Calculated properties

According to DFT-PBEsol, tetragonal Cu2Cd2N (space group P4/mmm, no. 123) has a D(E) averaged from about 0.2 eV below to about 0.2 eV above EF of 0.356 states/eV per atom.
According to WC, monoclinic SnSi2O6 (space group C2, no. 5) has a V/N of 13.3 Å3/atom.
At the DFT-PBE level, La7Ni3 (space group P63mc) (+1% biaxial strain in the (10-10) plane) shows a D(E) averaged from about 0.4 eV below to about 0.4 eV above EF of 1.175 states/eV per atom, a strain energy of 0.902 meV/atom and an avg. in-plane stress (+ = tension) of 0.574 GPa.
At the DFT-PBE level, orthorhombic CoCu3 (space group Cmmm, no. 65) shows a net spin moment of 0.32 μB per atom.